Calculated properties

Within r2SCAN molecular dynamics, the recoil ejection of HfF(OH) from the surface of amorphous HfO2 with 6.7 OH per nm², then modified (added HF: 1.7 per nm²) (outward momentum normal to the surface imparted to the entire HfF(OH) moiety, attached via 4 Hf–O bonds with its Hf lying 2.06 Å beneath the topmost atom, 1.19 nm² simulation cell, 0 K) (remark: not checked against measurements; may be off, as the trajectory didn't conserve energy well; may be lower, as a weaker kick's trajectory was cut short; a learned potential made the glass; the threshold for a recoil of one of its atoms alone could be quite different) is found to have a threshold recoil energy (at which the Hf leaves as HfF(OH)3) of 10.4 eV.

Within r2SCAN molecular dynamics, the recoil ejection of AlO from the surface of clean Al(110) + 1.1 O/nm² (kick along the outward normal to the group AlO as a whole with ligands that it shared with its neighbours, which has 6 Al-Al and 2 O-Al bonds to the surface and whose Al lies 0.43 Å below the highest atom, 0.90 nm² cell at 0 K) (remark: this method missed its lab check on differences between elements' cohesive energies; the threshold for a recoil of one of its atoms alone could be quite different) is found to have a threshold recoil energy (at which the Al leaves as Al2O) of 5.81 eV.

The recoil ejection of S2MoF3 from the surface of MoS$_{2}$ monolayer with 2.9 added F atoms/nm² (outward momentum normal to the surface imparted to the entire S$_{2}$MoF$_{3}$ moiety, attached via 2 S–Mo bonds with its S lying 3.93 Å beneath the topmost atom, 1.40 nm² simulation cell, 0 K) was studied in r2SCAN molecular dynamics (remark: not checked against measurements; the threshold for a recoil of one of its atoms alone could be quite different), where its threshold recoil energy equals 3.98 eV and its ratio of the threshold recoil energy to the frozen-atom removal energy equals 1.31.

Within r2SCAN molecular dynamics, the recoil ejection of Mo from the surface of clean Mo(110) + 4.8 F/nm² (outward normal recoil of Mo (10 Mo-Mo, 2 Mo-F surface bonds, depth 1.37 Å below the top atom), cell area 0.84 nm², 0 K) (remark: this method missed its lab check on differences between elements' cohesive energies; it probably has to squeeze past another atom) is found to have a threshold recoil energy of 8.76 eV and a ratio of the threshold recoil energy to the frozen-atom removal energy of 1.24.

The recoil ejection of GeHSiCl3 from the surface of Si0.5Ge0.5(100)-(2×1), with one H on each dimer atom, then modified (added HCl: 3.3 per nm²) (kick along the outward normal to the group GeHSiCl3 as a whole, which has 1 Ge-Ge and 1 Ge-Si bonds to the surface and whose Ge lies 3.46 Å below the highest atom, 1.22 nm² cell at 0 K) was studied in r2SCAN molecular dynamics (remark: not checked against measurements; a weaker kick already tears the group apart; the threshold for a recoil of one of its atoms alone could be quite different), where its threshold recoil energy (at which the Ge leaves as GeHCl3Si) equals 9.81 eV and its ratio of the threshold recoil energy to the frozen-atom removal energy equals 2.26.

The recoil ejection of H from the surface of β-Si$_{3}$N$_{4}$(0001) slab with 6.0 F atoms and 6.0 NH groups per nm² (kick 50° from the outward normal at a random open azimuth to the H atom, which has 1 H-N bond to the surface and lies 0.45 Å below the highest atom, 1.50 nm² cell at 0 K) was studied in r2SCAN molecular dynamics (remark: not checked against measurements), where its threshold recoil energy equals 7.56 eV and its ratio of the threshold recoil energy to the frozen-atom removal energy equals 1.50.

Within r2SCAN molecular dynamics, the recoil ejection of Cl from the surface of clean amorphous InGaZnO$_{4}$ after addition of HCl at 6.0 nm⁻² (Cl bonded to 1 surface Zn atom and 0.59 Å lower than the highest atom, initial velocity along the outward normal, 1.16 nm² supercell, T = 0 K) (remark: not checked against measurements; the fragment may still share charge with the slab where its flight was stopped; a learned potential made the glass) is found to have a threshold recoil energy of 4.98 eV and a ratio of the threshold recoil energy to the frozen-atom removal energy of 1.05.